DFT results

Formula  Symmetry  Theory  Result
LaAuO3  P21/m  r2SCAN  me* (DOS) 6.2 m_e; Nc at 300 K 3.9e+20 cm^-3; energy separation between the two lowest conduction bands 0.72 eV; hole effective mass mh* 2.1 m_e; density of states effective mass of holes 2.4 m_e; effective valence band density of states (300 K) 9.1e+19 cm^-3
BaP₄Th₂Zn  #63  r2SCAN+rVV10  mean atomic volume 26.0 A^3/atom